Compound  Symmetry  System  Theory  Remark  Principal ¹¹⁵In hyperfine coupling constant of smallest magnitude [MHz]  A(¹¹⁵In) principal value (second largest in magnitude) [MHz]  Largest-magnitude principal component of the indium-115 hyperfine interaction [MHz]
c-indium oxide  -  Zn substituting for In (ZnIn), charge 0, spin 1/2, on the In site with 6 O at a mean 2.19 Å, about C2 symmetry, nucleus: In with 6 O at 2.17 to 2.22 Å, 2.22 Å from the atom with the most spin, mean of 2 alike  HSE06 hybrid DFT  a lower, rearranged state exists; the isotropic part lacks core polarization  -67.0  -67.8  -70.1
IGZO (InGaZnO4)  P2/m  Si substituting for Ga paired with a native O interstitial (Si(Ga)–O(i)), Ga and Zn ordered in rows, charge 0, spin 1/2, about C1 symmetry, nucleus: In with 6 O at 2.14 to 2.26 Å, 3.59 Å from the atom with the most spin  HSE06 hybrid DFT  this charge is never the stable one; the isotropic part lacks core polarization  1.82  1.95  3.00